Computed values

ωB97M-V//r2SCAN+rVV10 with a CCSD(T) cluster correction gives the etch step (*Si)2(*SiH)Si(OH) + H2O(g) + H2O(g) → (*Si)(*SiH)Si(OH)2 + *SiH + H2O(g) (H2O breaking the Si-Si back bond, with a second H2O as the proton's relay) on OH,H-co-terminated Si(100)-(2×1), one OH and one H per dimer, with same-side placement of every OH in the row (surface area of 1.18 nm² per cell) (remark: not checked against measurements; a better way to the gas may need less) a ΔE_des of the gaseous product of 0.54 eV.